Calculated properties

## low-density amorphous InGaZnO4 (4.75 g/cm³), O atom (bonded to 1 In, 1 Ga and 1 Zn; 3.79 Å from the defect) at interstitial H (charge -1; as a hydroxyl; nearest metals In at 2.6 Å, Zn at 2.7 Å, In at 2.7 Å, Ga at 3.0 Å and Ga at 3.1 Å)
r²SCAN results
remark: such values missed their lab check; a learned potential made the glass; metals trap two of the electrons, and in HSE06 such forms are almost never as stable as charge +1
oxygen-17 quadrupolar coupling C_Q: 4.99 MHz
electric field gradient asymmetry parameter: 0.62